{"compound": "MgMn3(P2O7)2", "space_group": "P21/c, monoclinic", "method": "r2SCAN+U", "m_e* (DOS) [m_0]": 0.34, "effective density of states in the conduction band at 300 K [cm^-3]": 5e+18, "energy difference from the first conduction band to the next with the same spin [eV]": 0.62, "separation between the spin-up and spin-down conduction band minima [eV]": 0.18, "hole effective mass [m_0]": 36, "density of states effective mass of holes [m_0]": 20}
{"compound": "Rb2K3OsO6", "space_group": "C2/m", "method": "r2SCAN", "m_e* (DOS) [m_0]": 7.9, "effective density of states in the conduction band at 300 K [cm^-3]": 5.6e+20, "energy difference from the first conduction band to the next with the same spin [eV]": 0.01, "hole effective mass [m_0]": 16, "density of states effective mass of holes [m_0]": 15, "N_v at 300 K [cm^-3]": 1.5e+21}
{"compound": "CuAlGeS4", "space_group": "I-4, tetragonal", "method": "r2SCAN", "m_e* (DOS) [m_0]": 0.87, "effective density of states in the conduction band at 300 K [cm^-3]": 2e+19, "energy of the next conduction band above the lowest one [eV]": 0.85, "hole effective mass [m_0]": 2.5, "density of states effective mass of holes [m_0]": 8.6, "N_v at 300 K [cm^-3]": 6.3e+20}
{"compound": "FeSbSe", "space_group": "P21/c, monoclinic", "method": "r2SCAN", "m_e* (DOS) [m_0]": 7.5, "effective density of states in the conduction band at 300 K [cm^-3]": 5.1e+20, "energy of the next conduction band above the lowest one [eV]": 0.03, "hole effective mass [m_0]": 1.7, "density of states effective mass of holes [m_0]": 2.9, "N_v at 300 K [cm^-3]": 1.3e+20}
{"compound": "Sr2SnO(PO4)2", "space_group": "C2/c", "method": "r2SCAN", "m_e* (DOS) [m_0]": 0.68, "effective density of states in the conduction band at 300 K [cm^-3]": 1.4e+19, "energy of the next conduction band above the lowest one [eV]": 2.27, "hole effective mass [m_0]": 6.7, "density of states effective mass of holes [m_0]": 7.5, "N_v at 300 K [cm^-3]": 5.2e+20}
{"compound": "Li3CuO3", "space_group": "P42/mnm", "method": "r2SCAN", "m_e* (DOS) [m_0]": 2.9, "effective density of states in the conduction band at 300 K [cm^-3]": 1.2e+20, "energy of the next conduction band above the lowest one [eV]": 0.00, "hole effective mass [m_0]": 9.6, "density of states effective mass of holes [m_0]": 19, "N_v at 300 K [cm^-3]": 2.1e+21}
{"compound": "KBiF6", "space_group": "P42/mcm", "method": "r2SCAN", "m_e* (DOS) [m_0]": 1.4, "effective density of states in the conduction band at 300 K [cm^-3]": 4.3e+19, "energy of the next conduction band above the lowest one [eV]": 0.21, "hole effective mass [m_0]": 15, "density of states effective mass of holes [m_0]": 13, "N_v at 300 K [cm^-3]": 1.2e+21}
{"compound": "Mg2ZrO4", "space_group": "C2/m, monoclinic", "method": "r2SCAN", "m_e* (DOS) [m_0]": 1.0, "effective density of states in the conduction band at 300 K [cm^-3]": 2.7e+19, "energy of the next conduction band above the lowest one [eV]": 0.77, "hole effective mass [m_0]": 1.3, "density of states effective mass of holes [m_0]": 1.9, "N_v at 300 K [cm^-3]": 6.6e+19}
{"compound": "walstromite (BaCa2Si3O9)", "method": "r2SCAN", "m_e* (DOS) [m_0]": 0.46, "effective density of states in the conduction band at 300 K [cm^-3]": 7.8e+18, "energy of the next conduction band above the lowest one [eV]": 1.02, "hole effective mass [m_0]": 4.2, "density of states effective mass of holes [m_0]": 11, "N_v at 300 K [cm^-3]": 9.4e+20}
{"compound": "Na2Sc2NpSe6", "space_group": "C2/m", "method": "r2SCAN+rVV10", "m_e* (DOS) [m_0]": 5.2, "effective density of states in the conduction band at 300 K [cm^-3]": 3e+20, "energy difference from the first conduction band to the next with the same spin [eV]": 0.01, "hole effective mass [m_0]": 5.8, "density of states effective mass of holes [m_0]": 6.5, "N_v at 300 K [cm^-3]": 4.2e+20}
{"compound": "ZnIn2SnAs4", "space_group": "I-42m, tetragonal", "method": "r2SCAN+rVV10", "m_e* (DOS) [m_0]": 0.021, "effective density of states in the conduction band at 300 K [cm^-3]": 7.5e+16, "energy of the next conduction band above the lowest one [eV]": 1.30, "hole effective mass [m_0]": 0.39, "density of states effective mass of holes [m_0]": 1.0, "N_v at 300 K [cm^-3]": 2.5e+19}
{"compound": "Ca2NiRhO6", "space_group": "C2/m, monoclinic", "method": "r2SCAN+U", "m_e* (DOS) [m_0]": 3.6, "effective density of states in the conduction band at 300 K [cm^-3]": 1.7e+20, "energy difference from the first conduction band to the next with the same spin [eV]": 0.18, "hole effective mass [m_0]": 6.6, "density of states effective mass of holes [m_0]": 10, "N_v at 300 K [cm^-3]": 8.2e+20}
{"compound": "half-Heusler ScPdBi", "method": "r2SCAN", "m_e* (DOS) [m_0]": 2.7, "effective density of states in the conduction band at 300 K [cm^-3]": 1.1e+20, "energy of the next conduction band above the lowest one [eV]": 0.94, "hole effective mass [m_0]": 0.32, "density of states effective mass of holes [m_0]": 0.99, "N_v at 300 K [cm^-3]": 2.5e+19}
{"compound": "Tl2SeBr4Cl2", "space_group": "I4/mmm", "method": "r2SCAN+rVV10", "m_e* (DOS) [m_0]": 1.1, "effective density of states in the conduction band at 300 K [cm^-3]": 2.8e+19, "energy of the next conduction band above the lowest one [eV]": 1.14, "hole effective mass [m_0]": 1.6, "density of states effective mass of holes [m_0]": 5.2, "N_v at 300 K [cm^-3]": 3e+20}
{"compound": "cubic cesium sodium lanthanum bromide", "method": "r2SCAN+rVV10", "m_e* (DOS) [m_0]": 28, "effective density of states in the conduction band at 300 K [cm^-3]": 3.8e+21, "energy of the next conduction band above the lowest one [eV]": 0.07, "hole effective mass [m_0]": 1.9, "density of states effective mass of holes [m_0]": 7.5, "N_v at 300 K [cm^-3]": 5.1e+20}
{"compound": "ZnIr2S4", "space_group": "Fd-3m, cubic", "method": "r2SCAN", "m_e* (DOS) [m_0]": 1.5, "effective density of states in the conduction band at 300 K [cm^-3]": 4.5e+19, "energy of the next conduction band above the lowest one [eV]": 0.00, "hole effective mass [m_0]": 1.4, "density of states effective mass of holes [m_0]": 6.3, "N_v at 300 K [cm^-3]": 4e+20}